Simulation summary

crystal; symmetry; functional; result
HoD3-type TmH3; -; DFT-r2SCAN; "electrons per atom (filled shells, Tm 5d) 2.0; band centre from the Fermi level (filled shells, Tm 5d) -4.03 eV; electrons per atom (filled shells, H 1s) 1.2; band centre from the Fermi level (filled shells, H 1s) -4.37 eV"
orthorhombic Ca2La3Mg2; Cmmm, #65; DFT-r2SCAN; "electrons per atom (filled shells, La 5d) 2.5; band centre from the Fermi level (filled shells, La 5d) -0.87 eV; electrons per atom (filled shells, La 4f) 0.1; band centre from the Fermi level (filled shells, La 4f) -0.51 eV"
TaNiP; Pnma; DFT-r2SCAN; "electrons per atom (filled shells, Ta 5d) 4.3; band centre from the Fermi level (filled shells, Ta 5d) -3.67 eV; electrons per atom (filled shells, Ni 3d) 8.8; band centre from the Fermi level (filled shells, Ni 3d) -2.97 eV; electrons per atom (filled shells, P 3p) 3.7; band centre from the Fermi level (filled shells, P 3p) -6.16 eV"
BaZnSbF7; P21/c; DFT-r2SCAN; "electrons per atom (filled shells, Sb 5p) 1.1; band centre from the valence band top (filled shells, Sb 5p) -4.54 eV; electrons per atom (filled shells, F 2p) 5.7; band centre from the valence band top (filled shells, F 2p) -3.54 eV"